DFT results

gas-phase ion-pair formation e⁻ + GeCpCl3 → GeCpCl2⁺ + Cl⁻ + e⁻; PBE0-D3(BJ)//ωB97X-D3(BJ) (remark: not checked against measurements); thermochemical threshold energy at 0 K 7.39 eV
dissociative (e,2e) reaction of gas-phase PS yielding P⁺ and atomic S; PBE0-D3(BJ)//ωB97X-D3(BJ) (remark: not checked against measurements); thermochemical threshold energy at 0 K 15.01 eV
gas-phase dissociative ionization e⁻ + InMeCl → InMe + Cl⁺ + 2 e⁻; ωB97M-V//ωB97X-D3(BJ) (remark: not checked against measurements); thermochemical threshold energy at 0 K 15.76 eV
gas-phase dissociative ionization e⁻ + Sn(OH)(OiPr) → Sn(OH)⁺ + OiPr + 2 e⁻; CCSD(T)//ωB97X-D3(BJ) (remark: not checked against measurements); thermochemical threshold energy at 0 K 10.43 eV
gas-phase dissociative ionization e⁻ + GeF4(SMe2) → GeF4⁺ + Me2S + 2 e⁻; PBE0-D3(BJ)//ωB97X-D3(BJ) (remark: not checked against measurements); thermochemical threshold energy at 0 K 15.04 eV
gas-phase dissociative ionization e⁻ + SiCpMe2 → SiMe2 + Cp⁺ + 2 e⁻; r2SCAN-D4//ωB97X-D3(BJ) (remark: not checked against measurements); thermochemical threshold energy at 0 K 10.36 eV
fragmentation of a free Mg(NH2) molecule into Mg⁺ + NH2⁻ by inelastic electron scattering; PBE0-D3(BJ)//ωB97X-D3(BJ) (remark: not checked against measurements); thermochemical threshold energy at 0 K 8.94 eV
dissociative attachment process e + POCl → O + PCl⁻ in the gas phase; CCSD(T)//ωB97X-D3(BJ) (remark: not checked against measurements); thermochemical threshold energy at 0 K 5.35 eV